Formula	System	Functional	Remark	Result
vacant O site with 2 additional H near the a-SiO2/a-InGaZnO4 interface (model #2)	at a depth of 1.8 Å in amorphous SiO2 from interface 2	TASK	one site in one model; one charge is only metastable; the same calculation in HSE06 missed its lab check	Fermi level above the amorphous InGaZnO4 VBM at which charge states +2 and +1 have equal formation energy 3.49 eV
Ga-site Cu near the a-Al2O3/a-InGaZnO4 interface	at a depth of 1.9 Å in amorphous InGaZnO4 from interface 1	hybrid DFT (HSE06)	one site in one model; includes a wider rearrangement of the stack; its depth differs with its charge; this method missed its lab check	Fermi level above the amorphous InGaZnO4 VBM at which charge states +2 and 0 have equal formation energy 1.28 eV
O vacancy with 2 Y substituting for 2 neighboring Hf near the a-HfO2/a-InGaZnO4 interface	at a depth of 0.0 Å in amorphous HfO2 from interface 1	HISS	one site in one model; a metastable level in HSE06; includes a wider rearrangement of the stack; the same calculation in HSE06 missed its lab check	Fermi level above the amorphous InGaZnO4 VBM at which charge states -1 and -2 have equal formation energy 3.15 eV